{"compound": "Ca3LaGe8", "space_group": "P-4m2, tetragonal", "method": "PBE+D3", "remark": "doubtful: it includes the strain energy of another functional's geometry", "formation energy [eV per atom]": -0.48}
{"compound": "CuSbS2", "space_group": "P3m1, trigonal", "expt.": "CuSbS2 (Pnma): formation enthalpy = -119 kJ/mol (298 K, EMF)", "method": "r2SCAN", "remark": "doubtful: it includes the strain energy of another functional's geometry", "formation energy [eV per atom]": -0.06}
{"compound": "TiTa3O8", "space_group": "P2/m, monoclinic", "method": "r2SCAN", "remark": "doubtful: it includes the strain energy of another functional's geometry", "formation energy [eV per atom]": -2.96}
{"compound": "TiSnP2I2", "space_group": "Pm, monoclinic", "method": "PBE+D3(BJ)", "formation energy [eV per atom]": -0.39}
{"compound": "CsRbTeI6", "space_group": "F-43m, cubic", "method": "PBEsol", "formation energy [eV per atom]": -1.03}
{"compound": "Zr3Si3N8", "space_group": "R3, rhombohedral", "method": "PET-OMat-S (machine-learned potential)", "formation energy [eV per atom]": -1.16}
{"compound": "SnVSe4", "space_group": "Pc, monoclinic", "method": "LDA", "remark": "doubtful: it includes the strain energy of another functional's geometry", "formation energy [eV per atom]": -0.38}
{"compound": "Sb2SeTe2", "space_group": "R3m", "method": "PBE+D3(BJ)", "formation energy [eV per atom]": -0.16}
{"compound": "MoSeTe", "space_group": "P-6m2", "method": "vdW-DF", "formation energy [eV per atom]": -0.34}
{"compound": "velikite (Cu2HgSnS4)", "method": "PBE", "remark": "doubtful: it includes the strain energy of another functional's geometry", "formation energy [eV per atom]": -0.29}
{"compound": "Hf2Zr4CP5", "space_group": "P3m1", "method": "PBEsol", "formation energy [eV per atom]": -1.29}
{"compound": "PdGa2", "space_group": "I4/mcm, tetragonal", "method": "PBEsol", "formation energy [eV per atom]": -0.44}